crystal & symmetry & case & method & remark & calculated band gap [eV] \\
\hline
SnZrCa$_2$N$_4$ & #10 & - & hybrid DFT (HSE06) & - & 2.17 \\
FeKI$_4$ & #81 & - & hybrid DFT (HSE06) & - & 2.35 \\
InScFr$_2$I$_6$ & #225 & - & hybrid DFT (HSE06) & - & 2.90 \\
GaIn$_2$Sc$_3$N$_6$ & #156 & shear strain of +2.25% between the [1$\bar{1}$00] and [0001] directions & LC-ωPBE & - & 7.29 \\
Co2HfSi2 & I4/mmm & -1% biaxial strain in the (110) plane & DFT (PBEsol) & - & 0.00 \\
AgNaS & #216 & - & hybrid DFT (HSE06) & - & 1.31 \\
AgYO$_2$ & #194 & at 4 GPa & hybrid DFT (HSE06) & - & 3.95 \\
NiPt$_2$Ru$_3$ & #123 & (100) plane strained biaxially by -0.75% & SCAN & - & 0.00 \\
InY$_3$S$_6$ & #146 & - & DFT (PBEsol) & - & 1.84 \\
BaCsF$_3$ & #161 & in the FrBaF$_3$ lattice & PBE0+SOC & - & 8.20 \\
IrAuSe$_2$ & #166 & - & TPSSh & - & 1.35 \\
NiGa2Se4 & I-42m & - & hybrid DFT (HSE06) & doubtful & 1.61 \\